Computed values

## Hf$_{2}$Mo$_{3}$N$_{6}$Zr(10$\bar{1}$0) surface in P$\bar{6}$2m, no. 189, thickness t = 8.8 Å
DFT (r2SCAN) results
mean distance to the nearest neighbour: 2.115 Å
distance between the film's outermost nuclei: 7.537 Å
shortest distance between two atoms: 2.003 Å

## Pd3Se2 in Cmcm
MACE-MPA-0 (machine-learned potential) results
volume: 17.5 Å³/atom

## Al$_{2}$CoY(001) surface in Cmcm, no. 63, thickness t = 3.5 Å
DFT (r2SCAN) results
work function: 3.62 eV

## Cu3PSe4 in Pmn21, Si substituting for P, 1 in 4
r²SCAN+rVV10 results
substitution energy: -1.27 eV